Simulation summary

Calculations on monoclinic HfO2 (P21/c) alloyed with Y and Nb at 12.5% and 12.5% of the metal sites, respectively (zero pressure, one Hf24Y4Nb4O64 SQS) with DFT-HSE06 (remark: not checked against measurements) yield a shortest edge of the pseudocubic cell of 5.144 Å, a middle edge of the pseudocubic cell of 5.190 Å and a longest edge of the pseudocubic cell of 5.325 Å.
With DFT-r2SCAN, we obtain for orthorhombic antipolar ZrO2 (space group No. 61, Pbca) containing silicon on 6.25% of its cation sites (polar-phase (111) in-plane lattice, ε∥ = +3%, this phase in its lowest-energy epitaxial orientation, single quasirandom Zr30Si2O64 supercell) (remark: not checked against measurements) a shortest edge of the pseudocubic cell of 5.124 Å, a middle edge of the pseudocubic cell of 5.147 Å and a longest edge of the pseudocubic cell of 5.305 Å.